PBEsol predicts that BaSrCaRuO6 [I-4] has a N(E) within ~0.4 eV of EF of 0.399 states/eV per atom, a spin polarization around the Fermi energy of 62.59 %, a highest phonon frequency at q = 0 for the cell used in the calculation of 741.8 cm⁻¹ and a max. atomic spin moment ms of 1.040 Bohr magnetons.
LDA gives HfCu3Se2S2 [Cmm2] a N(E) within ~0.4 eV of EF of 0.692 states/eV per atom.
OFR2 predicts that WMg3As3 [Cmcm, #63] has a N(E) within ~0.4 eV of EF of 0.382 states/eV per atom.
LDA predicts that AlZr5 [Cmmm, #65] has a N(E) within ~0.4 eV of EF of 1.153 states/eV per atom.
r2SCAN gives hexagonal TiB2 a N(E) within ~0.4 eV of EF of 0.135 states/eV per atom, an intraband plasma frequency ωp (isotropic average) of 3.711 eV, an intraband plasma frequency ωp (E ∥ ab) of 3.805 eV, a ρ0λ averaged over transport directions of 22.74 10⁻¹⁶ Ω m², a (ρλ)_ab of 20.87 10⁻¹⁶ Ω m² and an out-of-plane (c-axis) ρλ product of 27.69 10⁻¹⁶ Ω m².
BEEF-vdW predicts that CoFe2Ir6Zr3 [C2/m, #12] has a N(E) within ~0.4 eV of EF of 1.030 states/eV per atom, a spin polarization around the Fermi energy of -14.13 % and a max. atomic spin moment ms of 2.366 Bohr magnetons.
PBEsol predicts that Fe3MoSi2 [P4/mmm, #123] has a N(E) within ~0.4 eV of EF of 0.636 states/eV per atom and a highest phonon frequency at q = 0 for the cell used in the calculation of 441.0 cm⁻¹.
LDA gives La3GeSeS [C2, #5] a N(E) within ~0.4 eV of EF of 0.397 states/eV per atom.
WC gives WMoTi2Ge4Si4 [C222, #21] a N(E) within ~0.4 eV of EF of 0.377 states/eV per atom.
vdW-DF3-opt1 predicts that PtNiPd4Ru2Ge4 [I-42m, #121] has a N(E) within ~0.4 eV of EF of 0.759 states/eV per atom.
TM gives Hf4Sc [I4/m, #87] a N(E) within ~0.4 eV of EF of 1.391 states/eV per atom.
LDA predicts that GaNb10Ge [C2/m, #12] has a N(E) within ~0.4 eV of EF of 0.880 states/eV per atom.